Computed values

crystal  case  method  Cl displacement from the ideal lattice site [angstrom]
MgO  Cl substituting for O, defect charge of +1  r2SCAN  0.00